Simulation summary

PBEsol predicts that the scandium gallium aluminum oxide Sc2GaAlO6 in R3, #146 has an elastic constant C13 of 124.6 GPa, an elastic constant C33 of 307.4 GPa, an elastic constant C44 of 95.66 GPa, a Poisson's ratio (Hill average) of 0.307, a longitudinal speed of sound in a polycrystal of 8.478 km/s and a transverse speed of sound in a polycrystal of 4.475 km/s.
PBEsol gives the tin zinc oxide SnZnO2 in P3m1, #156 a density of 6.071 g/cm³, a mean distance to the nearest neighbour of 2.067 Å, a lattice constant a of 3.298 Å, a lattice constant c of 18.82 Å and a mean distance from the Sn site to its 4 nearest neighbours of 2.328 Å.
PBE predicts that NaTi2O3 in P-3m1 has a density of states within about 0.2 eV of the Fermi level of 0.348 states/eV per atom.
PET-MAD-S 1.6 (machine-learned potential) gives the yttrium aluminum nitride Y3AlN4 in P-43m, #215 a formation energy of -1.55 eV per atom.
r2SCAN+D3(BJ) predicts that TlGaSeTe in R3m (remark: doubtful: it includes the strain energy of another functional's geometry) has a formation energy of -0.30 eV per atom.
r2SCAN gives InF3 (indium(III) fluoride) in R-3c, #167 a bulk modulus of 24 GPa.
PBEsol gives the cadmium chromium manganese oxide CdCrMnO4 in C2/c, #15 (applied [100]–[010] shear of +5.4%) a largest spin moment on one atom of 3.555 μB, an energy relative to the unstrained cell of 6.326 meV/atom and a shear stress of 3.299 GPa.
PBE+D3 predicts that anti-Ruddlesden-Popper Sr4P2O (under biaxial strain of +4.5% in the (001) plane, other dimensions fixed) (remark: doubtful) has a mean electron effective mass of 0.17 electron masses.
PET-OMAD-S (machine-learned potential) gives Zn2Pb2Se3Te in Pm, #6 a volume of 28.0 Å³ per atom.
SCAN gives the molybdenum aluminum selenide Mo4AlSe8 in F-43m, #216 (relaxed from F-43m) a net magnetic moment of 0.08 μB per atom.
mBJ gives Pb3As2O8 in C2, #5 (remark: doubtful) a mean electron effective mass of 1.36 electron masses.
r2SCAN predicts that ZrNbN2 in P4/mmm (+3.6% biaxial strain in the (001) plane, other dimensions held) has a density of states within about 0.2 eV of the Fermi level of 0.491 states/eV per atom, an energy relative to the unstrained cell of 58.05 meV/atom and a mean in-plane stress, positive in tension of 20.61 GPa.
PBE gives Pb3Ti2SnO9 in Cm (+4.5% shear strain between [001] and [010]) a calculated smallest direct gap of 2.356 eV.
r2SCAN gives monoclinic HfO2 in P21/c (remark: doubtful: it includes the strain energy of another functional's geometry) a formation energy of -3.80 eV per atom. Measurements on it find a formation enthalpy of -1144.7 kJ/mol (monoclinic, 298 K).
r2SCAN+rVV10 predicts that InPO4 (indium(III) phosphate) in P3_121, #152 (applied [1-100]–[11-20] shear of +4.5%) (remark: doubtful) has a hole mass (harmonic mean over directions) of 3.088 m_e.
PBE gives the barium strontium hafnium oxide BaSrHf2O6 in P4/mmm, #123 (under biaxial strain of +1.6% in the (001) plane) a volume of 15.0 Å³ per atom.